Calculated properties

| formula | system | theory | remark | result |
|---|---|---|---|---|
| GaN:Se (P6_3mc, N_Se = 6.1×10²⁰ cm⁻³, substitutional on 1.39% of the N sublattice) | periodically repeated neutral dopants, lattice constants fixed at the undoped r2SCAN values, no SOC | LAK on r2SCAN geometries | not checked against measurements | Ω_cell × rms electron–dopant matrix element M_kk′ for k and k′ 0.40 Å⁻¹ apart at 0.65 eV from the band edge 85 eV Å³ |
| Ga-substituted ZnO (P63mc, Zn-site dopant fraction 2.78%, dopant concentration 1.2×10²¹ cm⁻³) | periodically repeated neutral dopants, lattice constants fixed at the undoped r2SCAN values, no SOC | HSE06 on r2SCAN geometries | not checked against measurements | Ω_cell × rms electron–dopant matrix element M_kk′ for k and k′ 0.60 Å⁻¹ apart at 1.05 eV from the band edge 54 eV Å³ |
| Be-substituted ZnO (P63mc, Zn-site dopant fraction 6.25%, dopant concentration 2.6×10²¹ cm⁻³) | periodically repeated neutral dopants, lattice constants fixed at the undoped r2SCAN values, no SOC | HSE06 on r2SCAN geometries | not checked against measurements | Ω_cell × rms electron–dopant matrix element M_kk′ for k and k′ 0.60 Å⁻¹ apart at 1.05 eV from the band edge 37 eV Å³ |
| heavily P-doped 4H-SiC (P6_3mc) with 2.08% substitution on the C sublattice (1.0×10²¹ cm⁻³) | ordered neutral h-site dopants, 4 Si neighbors, undoped-host lattice (r2SCAN), site sym. 3m, w/o SOC | LAK on r2SCAN geometries | not checked against measurements; another form is close in energy, and other methods may prefer it | Ω_cell × rms electron–dopant matrix element M_kk′ for k and k′ 1.18 Å⁻¹ apart at 0.00 eV from the band edge 57 eV Å³ |
| InGaZnO4:Si (R3m, 11.1% substitution on the Zn site, [Si] = 1.4×10²¹ cm⁻³) | layered Ga/Zn ordering, periodically repeated neutral impurities, r2SCAN lattice of the pure host crystal, spin-orbit coupling not included | DFT-r2SCAN | not checked against measurements | Ω_cell × rms electron–dopant matrix element M_kk′ for k and k′ 0.73 Å⁻¹ apart at 1.51 eV from the band edge 14 eV Å³ |
| As-doped Ge (Fd-3m, 3.12 at.% substitutional As, 1.4×10²¹ cm⁻³) | periodic arrangement of neutral dopant atoms, undoped bulk r2SCAN cell dimensions, without spin-orbit coupling, E_CBM evaluated at L | HSE06 on r2SCAN geometries | not checked against measurements | Ω_cell × rms electron–dopant matrix element M_kk′ for k and k′ 1.11 Å⁻¹ apart at 0.03 eV from the band edge 64 eV Å³ |
| ZnO:Se (P6_3mc, N_Se = 5.9×10²⁰ cm⁻³, substitutional on 1.39% of the O sublattice) | periodically repeated neutral dopants, lattice constants fixed at the undoped r2SCAN values, no SOC | TASK on r2SCAN geometries | not checked against measurements | Ω_cell × rms electron–dopant matrix element M_kk′ for k and k′ 0.40 Å⁻¹ apart at 0.54 eV from the band edge 60 eV Å³ |
| InGaZnO4 (R3m) with F on 6.25% of the O sites (3.1×10²¹ cm⁻³) | crystal with Ga and Zn in separate layers, periodic array of neutral dopants, site beside 1 Ga and 3 Zn, at the undoped r2SCAN lattice, site symmetry 3m, no spin-orbit coupling | HSE06 on r2SCAN geometries | not checked against measurements; another form is close in energy, and other methods may prefer it | Ω_cell × rms electron–dopant matrix element M_kk′ for k and k′ 1.12 Å⁻¹ apart at 2.69 eV from the band edge 29 eV Å³ |
| silicon (space group Fd-3m) substitutionally doped with tin to 3.9×10²⁰ atoms/cm³ (0.781 atomic percent) | periodically repeated neutral dopants, lattice constants fixed at the undoped r2SCAN values, no SOC | HSE06 on r2SCAN geometries | not checked against measurements | Ω_cell × rms electron–dopant matrix element M_kk′ for k and k′ 0.58 Å⁻¹ apart at 0.04 eV from the band edge 8 eV Å³ |
| SnO2 (P42/mnm) with Zr on 2.08% of the Sn sites (5.7×10²⁰ cm⁻³) | periodic array of neutral dopants, at the undoped r2SCAN lattice, no spin-orbit coupling | DFT-r2SCAN | not checked against measurements | Ω_cell × rms electron–dopant matrix element M_kk′ for k and k′ 0.57 Å⁻¹ apart at 1.07 eV from the band edge 60 eV Å³ |
| In-substituted ZnO (P63mc, Zn-site dopant fraction 2.78%, dopant concentration 1.2×10²¹ cm⁻³) | periodically repeated neutral dopants, lattice constants fixed at the undoped r2SCAN values, no SOC | LAK on r2SCAN geometries | not checked against measurements | Ω_cell × rms electron–dopant matrix element M_kk′ for k and k′ 0.60 Å⁻¹ apart at 1.05 eV from the band edge 100 eV Å³ |
| InGaZnO4 (R3m) with Ge on 11.1% of the Zn sites (1.4×10²¹ cm⁻³) | crystal with Ga and Zn in separate layers, periodic array of neutral dopants, at the undoped r2SCAN lattice, no spin-orbit coupling | HSE06 on r2SCAN geometries | not checked against measurements | Ω_cell × rms electron–dopant matrix element M_kk′ for k and k′ 0.73 Å⁻¹ apart at 1.51 eV from the band edge 81 eV Å³ |